Simulation summary

Task: estimate the r²SCAN result for W at the Ir(111)/TaN(0001) coincidence interface with Ta-terminated WC-type TaN (one solute per 1.02 nm² of interface, lattice-matched at 16:13 surface cells with a 13.9° twist, mismatch strain of 2.7% and 2.7% taken up by TaN) (remark: this method missed its lab check; an idealized interface, with no sites tried inside the TaN; the host has moments that may be an artifact; the conductor would break within itself first).
Answer: effect of solute on work of separation, per solute atom, Rice-Wang (positive = cohesion-enhancing, negative = embrittling), TaN-side fracture surface carrying the solute 2.57 eV and solute-induced change in the work of separation per unit area, with the solute left on the TaN fracture surface 0.40 J/m²

Q: What does PBEsol on r2SCAN geometries give for Ga migration by the interstitial mechanism in Ta4N3 [I4/mmm] (vacancy-ordered rock-salt structure) (remark: not checked against measurements; a lower path may be missing)?
A: The activation energy for migration within the (001) plane is 4.49 eV, the upper limit on the migration energy for diffusion in all three dimensions is 5.26 eV and the highest saddle-point energy along the Ga diffusion path relative to bulk Ga is 8.85 eV.

Q: What does HSE06 give for the K_Ge defect in rutile germanium dioxide [P4_2/mnm, no. 136] (remark: a charge may not be stable; the host's gap may be too narrow)?
A: The transition level ε(-1/-2) measured from the VBM is 1.53 eV, the transition level ε(-1/-2) measured down from the CBM is 2.25 eV, the transition level ε(-2/-3) measured from the VBM is 1.76 eV and the transition level ε(-2/-3) measured down from the CBM is 2.01 eV.

Task: estimate the PBEsol ΔSCF on r2SCAN+rVV10 geometries result for a Cl atom (in CH3AlCl; bonded to Al, and to Hf of the surface; accepting an H bond from O) of the adsorbed product of the step O-H* + AlMe2Cl → O-AlMeCl* + CH4 on hydroxylated (001) surface of monoclinic HfO2 with 7.6 bridging OH groups per nm² (coverage 0.95 × 10¹⁴ cm⁻²) (remark: its lab check passed, but had no case like this; the product may have lower forms).
Answer: BE(Cl 2p3/2) relative to E_vac of the surface prior to adsorption (single-line experimental calibration) 203.66 eV

Q: What does rev-vdW-DF2 give for solid W(C14H25N2)2O2 (C14H25N2 has SMILES CC(=NC1CCCCC1)[N-]C1CCCCC1) (molecular crystal, space group Pna21, 4 formula units per primitive cell, hypothetical packing copied from the Mo analogue)?
A: The ρ_calc is 1.545 g/cm3, the smallest unit cell dimension is 11.392 Å, the median of the three unit-cell edge lengths is 11.562 Å and the maximum cell length is 21.491 Å.

Task: estimate the r²SCAN result for an O atom (bonded to 3 In; to 4 In without the defect; 2.56 Å from the defect) at an O vacancy holding two H (charge 0; as two H on metals; the missing O was bonded to 1 In and 2 Ga; nearest metals In at 1.9 Å, Ga at 2.0 Å, Ga at 2.5 Å, Ga at 3.2 Å and Ga at 3.6 Å) in amorphous phase of In-Ga-Zn-O with 2:3:1 cation stoichiometry (remark: such values missed their lab check; a learned potential made the glass; includes a lasting rearrangement of the glass).
Answer: NQCC C_Q for ¹⁷O 2.66 MHz and asymmetry ηQ of the quadrupole coupling tensor 0.35

Q: What does rev-vdW-DF2 give for ClF3 adsorbed on bare Al(111) (coverage 0.91 per nm², reacted: split into Cl (on Al) and 3 × F (on Al), 3 Cl-F bonds opened) (remark: the same calculation in r2SCAN+rVV10 missed its lab check)?
A: The adsorption energy of the reacted state relative to the gas-phase molecule (negative if exothermic) is -12.38 eV.

Task: estimate the r²SCAN result for a Zn atom (bonded to 4 O; 3.66 Å from the defect) at interstitial H (charge -1; as H on metal; nearest metals Zn at 1.6 Å, Zn at 1.7 Å, Zn at 2.8 Å, Zn at 3.1 Å and Zn at 3.2 Å) in amorphous In-Zn-O with In:Zn = 1:3 (remark: not checked against measurements; a learned potential made the glass; usually not the lowest form at this charge; includes a lasting rearrangement of the glass; without the cell's charged background, about 0.2 eV higher per unit of positive charge; with the core hole its sign may differ).
Answer: initial-state Zn 1s core-level binding energy shift relative to the Zn average in the defect-free film 0.02 eV and Zn 1s binding energy shift without final-state effects, relative to the same atom in the absence of the defect 0.00 eV

Q: What does DD-PBE0 on HSE06 geometries give for a substitutional vanadium atom in diamond-cubic germanium (at the measured lattice, charge -1, spin 1, about Td symmetry, nucleus: Ge with 3 Ge at 2.44 Å and 1 V at 2.47 Å, 2.47 Å from the atom with the most spin, mean of 4 alike)?
A: The Voronoi atomic spin population ρ is -0.019 electrons.

Task: estimate the DD-RSH-CAM result for Ag on Ga's site in GaAl3P4 [P-43m] (an ordered alloy).
Answer: Ag–P nearest-neighbour bond length for charge +1 2.51 Å, Ag displacement from the ideal lattice site, charge state +1 0.01 Å, Ag–P nearest-neighbour bond length for charge 0 2.46 Å, Ag displacement from the ideal lattice site, charge state 0 0.08 Å, Ag–P nearest-neighbour bond length for charge -2 2.48 Å and Ag displacement from the ideal lattice site, charge state -2 0.01 Å

Task: estimate the ωB97X-D3(BJ) result for gaseous GeF(hmds) (name: (bis(trimethylsilyl)amido)fluorogermanium).
Answer: distance between Ge and F 1.782 Å, distance between Ge and N 1.830 Å and F–Ge–N angle 98 degrees

Q: What does HSE06 give for oxygen interstitial near the heterointerface of an amorphous ZrO2 film on amorphous Al2O3 (4.3 Å deep in a-ZrO2 from interface 1, 1 O + 2 Zr bonded in charge state +2, 3 Zr bonded in charge state -2) (remark: one site in one model; this method missed its lab check)?
A: The 17O isotropic hyperfine interaction at the main spin-bearing atom, charge state -1 is -60.7 MHz.

Q: What does r²SCAN give for C on O's site with added H near the interface of amorphous Al2O3 on amorphous InGaZnO4 (1.2 Å into the amorphous InGaZnO4 from interface 1) (remark: one site in one model; a nearby site is lower; a lower state of another sort isn't counted; includes a wider rearrangement of the stack; an unsure charge correction; the passivant doesn't stay bonded at the defect; its depth differs with its charge; not checked against measurements)?
A: The binding energy of H relative to a free H atom (positive if bound), charge state +5 before and after binding is 5.19 eV.

Task: estimate the HSE06 at r2SCAN's lattice result for the Al_Si-Al_Si associate in sinoite (disilicon dinitride oxide) (charge state 0, C1 symmetry).
Answer: bond length r(Al–O) in the defect centre 1.678 Å

Q: What does r²SCAN give for Mg on Al's site next to Ti on Al's site in wurtzite AlN [P63mc] (charge 0) (remark: such values missed their lab check)?
A: The initial-state ΔBE(N 1s) vs. defect-free crystal (single atom at r = 1.2 Å from defect center) is 0.24 eV, the initial-state ΔBE(N 1s) vs. defect-free crystal (single atom at r = 2.0 Å from defect center) is 0.52 eV, the initial-state N 1s core-level binding-energy shift relative to the perfect crystal, averaged over 2 atoms 2.6 Å from the defect center is -0.73 eV, the initial-state N 1s core-level binding-energy shift relative to the perfect crystal, averaged over 2 atoms 3.0 Å from the defect center is 0.57 eV, the initial-state ΔBE(N 1s) vs. defect-free crystal (single atom at r = 3.4 Å from defect center) is -0.66 eV and the initial-state ΔBE(N 1s) vs. defect-free crystal (single atom at r = 4.4 Å from defect center) is 0.31 eV.

Task: estimate the r2SCAN + T-matrix result for the As_Al defect in sapphire (alumina) (q = -2, with off-site relaxation of the arsenic atom) (remark: not checked against measurements; the defect's scattering is probably a little low; a charged defect's resonance can depend on the cell's size).
Answer: lowest resonant phonon-scattering frequency, sharp or broad, from the scattering phase shifts 4.0 THz